Computed values

According to PBEsol, Co2PtPdSi2 (P-4m2) has an E_f of -0.5 eV/atom.

At the r2SCAN level, Fe3Ir (P6_3/mmc) (remark: doubtful: a missing or small moment may come from starting with too little spin, or none) shows an E_f of 0.4 eV/atom.

At the LDA level, CoInSn (P4/mbm) (1:1 superlattice) (remark: doubtful: it includes the strain energy of another functional's geometry) shows an E_f of -0.1 eV/atom.

At the PBEsol level, Ti6SnPb (F4_132) (2:2 superlattice) shows an E_f of -0.3 eV/atom.

At the PET-OMAD-S (machine-learned potential) level, NbPd2Al (P63/mmc) shows an E_f of -0.5 eV/atom.

According to r2SCAN, MoIrCo2 (Ama2) has an E_f of -0.1 eV/atom.

According to r2SCAN, Li2AuSb (F-43m) has an E_f of -0.6 eV/atom.

According to HSE06, SrCaGe2N2 (P21/m) (2 + 2 superlattice) has an E_f of -0.6 eV/atom.

At the r2SCAN level, Pt2Pd2Fe3Co3 (Pmn2_1) (2:2 superlattice) (remark: doubtful: it includes the strain energy of another functional's geometry) shows an E_f of -0.1 eV/atom.

According to PBEsol, AgAlGaS3Br (Pm) (2:2 superlattice) has an E_f of -0.8 eV/atom.

According to LDA, Rb2K2ZnCdPbSn (Cm) (1 + 1 superlattice) (remark: doubtful: it includes the strain energy of another functional's geometry) has an E_f of -0.1 eV/atom.

According to MS0, ZnSiPSb (Cc) (remark: doubtful: it includes the strain energy of another functional's geometry) has an E_f of -0.1 eV/atom.